Simulation summary

formula & space group & system & method & remark & relative formation energy of Pt (most stable site = 0) under extreme Co-rich conditions, at which a native defect forms at no energy cost [eV] & relative formation energy of Pt (most stable site = 0) under extreme Si-rich conditions, at which a native defect forms at no energy cost [eV] & ΔEf relative to the most stable Pt site (midpoint chemical potentials) [eV] \\
\hline
CoSi₂ & Fm3̄m, No. 225 & added Pt atom, on a Co site, having kicked out the Co atom & PBEsol & not checked against measurements; a lower pair with a displaced host atom isn't counted; probably only metastable against splitting into two defects & 0.21 & 1.06 & 0.63 \\